HfOTe (space group P3m1), O-site N, 25% N doping
functional: r2SCAN
remark: doubtful
relative change in mean atomic volume: 2.883 %

AlGa3Sb4 (space group P-43m), Sb-site Ge, 25% Ge doping
functional: PBE
remark: doubtful
relative change in mean atomic volume: -4.899 %

SrPbTi2O6 (space group P4mm), Ti-site Ta, 25% Ta doping
functional: PBE
remark: doubtful
relative change in mean atomic volume: -1.148 %

α-tin(II) sulfide, Sn-site In, 25% In doping
functional: rev-vdW-DF2
remark: doubtful
relative change in mean atomic volume: -3.090 %

Sn2GeGa5 (space group P3m1), As substituting for Ga (next to 7 Ga), 20% As
functional: PBEsol
remark: doubtful
relative change in mean atomic volume: 0.025 %

SrZrNb2O8 (space group C2), As substituting for O (site 1 of 4), 6.25% As
functional: PBE
relative change in mean atomic volume: 13.26 %

CrMoCN (space group P3m1), Mo-site Bi, 1 in every 9 substituted
functional: PBE
remark: doubtful
relative change in mean atomic volume: 4.428 %

CdZn5S3Se3 (space group P3m1), Zn-site Ga (site 5 of 5), 20% Ga doping
functional: r2SCAN
relative change in mean atomic volume: 3.826 %

lead zirconate titanate 50/50 (space group I4mm), O-site N (site 1 of 3), 8.33% N doping
functional: PBEsol
relative change in mean atomic volume: 0.778 %

Mg6CuSn (space group Amm2), Mg-site In (site 1 of 4), 16.7% In doping
functional: PBE
remark: doubtful
relative change in mean atomic volume: 1.639 %

GeSiO4 (space group I-4), In substituting for Si, under +2.25% of biaxial strain in the (001) plane, 1 in 4
functional: PBE
remark: doubtful
relative change in mean atomic volume: 4.665 %

ice VIII (dihydrogen monoxide), O-site N, 25% N doping
functional: PBE+D3(BJ)
remark: doubtful
relative change in mean atomic volume: 6.705 %